| Formula | Symmetry | Case | Method | Remark | Result |
|---|---|---|---|---|---|
| added Ge atom in a-ZrO2 | - | charge state q = +3, lowest-energy site per supercell, averaged over supercells | r²SCAN | a learned potential made the glass; charge or spin leaves the guest in some cells | Bader charge of Ge 2.05 e; net spin moment 1 μB |
| adsorbed palladium cluster of 5 atoms on clean RuO2(110) | - | lowest-energy isomer identified, without surface reaction | r2SCAN+rVV10 | this method missed its lab check; the slab's magnetism may be an artefact; this method wrongly makes the bulk metal magnetic | energy per atom relative to the bulk metal 0.98 eV |
| polar orthorhombic HfO2 | Pca21, #29 | (H_i–Y_Hf) defect complex, global-minimum configuration found for each charge state | DD-r2SCAN | the supercell may bias an open shell's anisotropy; not checked against measurements | lowest principal value of the elastic dipole (positive if it expands the crystal) (charge +1, Fermi level at the valence band top) 10.0 eV; middle principal value of the elastic dipole (positive if it expands the crystal) (charge +1, Fermi level at the valence band top) 13.6 eV; highest principal value of the elastic dipole (positive if it expands the crystal) (charge +1, Fermi level at the valence band top) 15.1 eV |
| pre-reactive complex for the oxidative addition reaction Rh(CH2CHCH2)(CO) + SiH2Cl2 → Rh(CH2CHCH2)(SiH2Cl)Cl(CO) in the gas phase | - | total electron spin 0 | PBE0-D3(BJ)//ωB97X-D3(BJ) | not checked against measurements | enthalpy at 298 K relative to the separated reactants -145.9 kJ/mol |
| V_O near the a-SiO2/β-Ga2O3(-201) interface | - | 1.7 Å into β-Ga2O3 from interface 2, site bonded to 3 Ga | HSE06 | one site in one model; a metastable level; a nearby site is lower; a lower state of another sort isn't counted; includes a wider rearrangement of the stack; not converged with the cell's size; this method missed its lab check | transition level above valence band of β-Ga2O3 (+2/+1) 2.99 eV; transition level below conduction band of β-Ga2O3 (+2/+1) 1.20 eV; transition level above valence band of amorphous SiO2 (+2/+1) 3.36 eV; transition level below conduction band of amorphous SiO2 (+2/+1) 4.11 eV |
| alpha-Bi2Te3 | - | point defect Ru_Bi | r2SCAN+rVV10 with HSE06 band edges | this method missed its lab check | highest stable charge 1 e; lowest stable charge -1 e |
| W substituting for Al at the coincidence interface of Al3Sc(111) with N-terminated WC-type TaN(0001) | - | one solute atom per 0.87 nm², matched at 1:4 surface cells, rotated by 0°, TaN strained by -1.6% and -1.6% | r²SCAN | not checked against measurements; an idealized interface, with no sites tried inside the TaN; a lower, rearranged form isn't counted; the conductor would break within itself first; the fracture surfaces are metastable | free-surface segregation energy from a substitutional site in bulk Al3Sc (negative if bound) (solute on the Al3Sc fracture surface) 0.10 eV |
| wurtzite AlN | - | point defect P_N, charge +4, atom: Al with 4 N at 1.83 to 2.01 Å, 2 Al at 2.55 to 2.56 Å and 1 P at 2.57 Å, 2.6 Å from the defect | r2SCAN ΔSCF | such values missed their lab check, which had only other elements; metastable, as the same atoms form a lower defect | final-state (screening) part of the Al 2p shift (relative to the perfect crystal) -0.05 eV |
| clean RuAl(110) surface | - | ordered monolayer of the carboxylic acid C11H5F17O2 (R-COOH → RCOO* + ½ H2, R = 1H,1H,2H,2H-perfluorodecyl), 2-molecule cell, 3.19 molecules/nm² | BEEF-vdW on rev-vdW-DF2 geometries | not checked against measurements; r2SCAN+rVV10's magnetism here may be an artefact | reaction energy per molecule (from the uncoated surface and the gas, negative if favourable) -1.90 eV; work function of the uncoated surface 4.91 eV |
| amorphous oxide with a metal composition of In:Ga:Zn = 3:1:1 | - | In atom (bonded to 4 O and 1 H; to 5 O without the defect; 1.99 Å from the defect) at an O vacancy holding one H (charge +1; as H on metal; the missing O was bonded to 2 In and 1 Ga; nearest metals Ga at 1.8 Å, In at 2.1 Å, In at 2.6 Å, In at 3.2 Å and In at 3.7 Å) | r²SCAN | not checked against measurements; a learned potential made the glass; without the cell's charged background, about 0.2 eV higher per unit of positive charge; with the core hole its sign may differ | initial-state In 1s binding-energy shift (relative to its element's mean in the defect-free film) 0.82 eV; initial-state In 1s binding-energy shift (relative to the same atom without the defect) 0.51 eV |
| amorphous In-Ga-Zn oxide (In:Ga:Zn = 2:3:1) | - | O atom (bonded to 2 Ga and 1 Zn; 3.10 Å from the defect) at an O vacancy holding one H (charge -1; as H on metal; the missing O was bonded to 1 In, 2 Ga and 1 Zn; nearest metals In at 1.6 Å, Ga at 2.0 Å, Ga at 2.1 Å, Zn at 2.7 Å and Ga at 3.5 Å) | r²SCAN | not checked against measurements; a learned potential made the glass; it may ionize in a larger cell; metals trap two of the electrons, and in HSE06 such forms are almost never as stable as charge +1; without the cell's charged background, about 0.2 eV higher per unit of positive charge; with the core hole its sign may differ | initial-state O 1s binding-energy shift (relative to its element's mean in the defect-free film) 0.03 eV; initial-state O 1s binding-energy shift (relative to the same atom without the defect) 0.12 eV |
| gas-phase dissociative ionization e⁻ + As(NEt2)2(OH) → As(NEt2)(OH)⁺ + NEt2 + 2 e⁻ | - | - | r2SCAN-D4//ωB97X-D3(BJ) | not checked against measurements | thermochemical threshold energy at 0 K 8.31 eV |
| hydroxylated (0001)-oriented wurtzite ZnO surface with 5.6 × 10¹⁴ bridging OH/cm² | - | band of the O-H stretch of weakly hydrogen-bonded OH bonded to three Zn (one mode per cell) at the reacting site after the step O-H* + MoO2Cl2 → O-MoO2Cl* + HCl, cell covering 1.1 square nanometres | PBEsol | the slab has an unscreened polarization field; the product may have lower forms | mean length of the stretching bonds 0.974 Å |
| aqueous Ge–H oxidation of germanium, modeled as a Ge(GeH3)(OH)2-H cluster, with H2O2 as the oxidant | - | 3 additional explicit water molecules, 1 M etchant, stepwise oxidation | PBE0-D3(BJ)/SMD//B3LYP-D4 | this method missed its lab check; in ωB97M-V/SMD it lies below a neighboring minimum, so is no barrier from that side | Gibbs energy of the first transition state relative to the separated reactants (Ge-O forms and 2 H transfers, 25 °C) 79.2 kJ/mol |
| non-crystalline SiC hydrogenated to 42 at.% H (cell formula Si40C44H60) | - | reaction Si-H + CH3OH → Si-OCH3 + H2 of one molecule with one Si-H bond, lowest identified by screening such bonds | r2SCAN+rVV10 | barely checked against measurements; the glass is a bond-switching model; probably about 0.2 eV too low, to judge by coupled cluster on molecules | transition-state energy (relative to the free gas and the empty glass) 1.08 eV |
| TiAl | P4/mmm, #123 | free-standing 1.27 nm thick (110) film, slab of 9 atomic layers with two Al-terminated surfaces, Miller indices based on the 4-atom cell | PBEsol on rescaled r2SCAN geometries | a lower magnetic state may have been missed | density of states at the Fermi level 0.819 states/(eV atom) |